Crystal & Symmetry & System & Theory & Remark & Surface energy [J/m²] \\
\hline
KFeS2 & P21/c & (100) surface & DFT (r2SCAN) & - & 0.15 \\
Cs5V2Se6 & C2/m & (111) surface & DFT-PBEsol & perhaps lowered by a distortion & 0.15 \\
tetragonal neodymium tin sulfide Nd$_2$SnS$_4$ & I$\bar{4}$2d & (110)-oriented surface & DFT (r2SCAN) & - & 0.55 \\
tetragonal intermetallic Ir$_3$ZnGa$_4$ & P$\bar{4}$n2 & (102)-oriented surface & DFT (r2SCAN) & - & 1.56 \\
SiP & Pm & (001) surface & DFT (r2SCAN) & may be polar & 0.80 \\
irarsite (IrAsS) & P2$_1$3 & (302)-oriented surface & DFT (r2SCAN) & - & 1.89 \\
triclinic barium orthotellurate (Ba$_3$TeO$_6$) & P$\bar{1}$ & (01$\bar{1}$)-oriented surface & DFT (r2SCAN) & perhaps lowered by a distortion & 0.85 \\
rhombohedral bismuth telluride BiTe$_4$ & R$\bar{3}$m & (01$\bar{1}$5)-oriented surface & r2SCAN+rVV10 & - & 0.25 \\
trigonal magnesium gallium aluminum carbide Mg$_2$GaAl$_3$C$_4$ & P$\bar{3}$m1 & (0001)-oriented surface & DFT (r2SCAN) & - & 1.20 \\
HfTaO3N & Amm2 & (001) surface & DFT (r2SCAN) & - & 1.30 \\
beta′-Mg$_9$Si$_5$ & - & (10$\bar{1}$3)-oriented surface & DFT (r2SCAN) & - & 0.92 \\
hexagonal ordered MgTe$_{0.5}$Se$_{0.5}$ & P6$_3$/mmc & (21$\bar{3}$0)-oriented surface & r2SCAN+rVV10 & - & 0.61 \\
tetragonal calcium lanthanum bismuth oxide Ca$_4$LaBi$_3$O & P4/mmm & (110)-oriented surface & DFT (r2SCAN) & - & 0.66 \\
orthorhombic lithium scandium oxide (LiScO$_2$) & Pnma & (001)-oriented surface & r2SCAN+rVV10 & - & 1.33 \\
RbHg2AlTe4 & P3121 & (10-12) surface & DFT (r2SCAN) & - & 0.21 \\
CsSc2SbO6 & R-3 & (0001) surface & DFT (r2SCAN) & - & 0.27 \\
orthorhombic sodium cadmium antimonide NaCdSb & Pnma & (010)-oriented surface & DFT (r2SCAN) & - & 0.43 \\
GeO & R3 & (10-10) surface & DFT (r2SCAN) & - & 0.42 \\
monoclinic potassium mercury fluoride KHg$_2$F$_5$ & P2$_1$/c & (110)-oriented surface & DFT (r2SCAN) & - & 0.37 \\
NaY2Hf4C2N5 & R-3m & (0001) surface & DFT-PBEsol & may be polar & 1.67 \\
LuBi3O6 & R3 & (0001) surface & DFT (r2SCAN) & - & 0.29 \\
rhombohedral beryllium gallium oxide BeGa$_2$O$_4$ & R$\bar{3}$ & (01$\bar{1}$2)-oriented surface & DFT (r2SCAN) & - & 1.50 \\
monoclinic Nb$_3$O$_7$F & Cm & (100)-oriented surface & DFT (r2SCAN) & - & 0.33 \\
orthorhombic ScZr$_2$Rh$_2$PtIn$_3$ & Amm2 & (010)-oriented surface & DFT (LDA) & - & 1.72 \\
tetragonal Mg$_5$V$_6$O$_{10}$F$_2$ & P4/mmm & (001)-oriented surface & r2SCAN+U & may be polar & 0.78 \\
Ag2Ti4O9 & P-3c1 & (10-13) surface & DFT (r2SCAN) & - & 0.98 \\
cubic protactinium cobalt germanide PaCoGe & F$\bar{4}$3m & (100)-oriented surface, ISPIN = 1 & DFT (r2SCAN) & may be polar & 1.56 \\
NiAs-type baria & P6$_3$/mmc & (10$\bar{1}$0)-oriented surface & DFT (r2SCAN) & perhaps lowered by a distortion & 0.58 \\
orthorhombic MgGa$_2$GeN$_4$ & Pmn2$_1$ & (110)-oriented surface & DFT (r2SCAN) & - & 1.73 \\
tetragonal zinc gold aluminum telluride Zn$_2$AuAlTe$_4$ & I$\bar{4}$2m & (001)-oriented surface & DFT (r2SCAN) & - & 0.36 \\
orthorhombic intermetallic YTcRu & Cmcm & (021)-oriented surface & DFT (r2SCAN) & - & 2.04 \\
orthorhombic barium ruthenium oxide BaRu$_2$O$_4$ & Pmmn & (121)-oriented surface & DFT (r2SCAN) & - & 0.92 \\